Simulation summary

BaSF6 [C2] by DFT-HSE06 => high-frequency dielectric constant 2.34, index of refraction (n) 1.53, birefringence Δn 0.104, normal-incidence reflectance below the band gap 0.044, electronic dipole polarizability 8.92 Å³ per formula unit
NbS2Cl2 [C2/m, no. 12] by r²SCAN+rVV10 => mean onsite force constant of the niobium atoms 362 N/m, mean onsite force constant of the sulfur atoms 211 N/m, mean onsite force constant of the chlorine atoms 95 N/m